Computed values

With DFT-r2SCAN, we obtain for CoMn2S4 [Imma] a largest magnetic moment from the spin density integrated over an atomic sphere of 3.98 μ_B, a mean spin-splitting energy over the uppermost 1 eV of the occupied bands of 0.054 eV, a mean spin splitting ⟨ΔEs⟩ of the empty bands (lowest 1 eV) of 0.040 eV, a max. current spin polarization P_max of 28 % and a relative energy of the lowest-lying non-altermagnetic spin structure (lowest altermagnet taken as zero) of 8.5 meV per magnetic atom.
Calculations on HfP2S8 [C2/m] with r2SCAN+rVV10 yield an average QTAIM charge of Hf of 2.26 e, an average QTAIM charge of P of 1.52 e and an average QTAIM charge of S of -0.66 e.